Computed values

When a slab model of the (001) surface of NiRuSi (about 10 Å thick, orientation given in the ordered crystal's axes, with palladium in place of the outermost nickel) is calculated with DFT (r2SCAN), the DOS within ~0.2 eV of E_F is 0.801 states/eV per atom.
We ran SG4 on the point defect Ge_Ga in ordered In0.75Ga0.25Bi in P-43m (1 out of 4) (remark: doubtful: it includes the strain energy of another functional's geometry) and found that its ΔE_sub is 0.29 eV.
When the point defect O_i^{0} in RhLiCs2Cl6 in P-3m1 (30-site supercell) is calculated with r2SCAN+D3(BJ), the calculated maximum gap around the Fermi energy is 1.861 eV and the calculated energy of the lowest unoccupied state relative to the highest occupied state is 1.861 eV.
We ran DFT-PBEsol on Zr6Mo3W in Amm2 (remark: doubtful: it relaxed to a cell whose proportions differ from the given one's by over 8%) and found that its DOS within ~0.4 eV of E_F is 1.419 states/eV per atom and its ΔE_mix vs. I4/mmm Zr3W2 and I4/mmm Zr3Mo2 is 0.841 meV per atom.